DFT (r2SCAN) gives the (21-31) surface of In6IrO12 (R-3, #148) a surface formation energy of 1.03 J/m².
DFT (r2SCAN) predicts that the (211) surface of MoMn2Co3B3 (Pmma) has a surface formation energy of 2.95 J/m².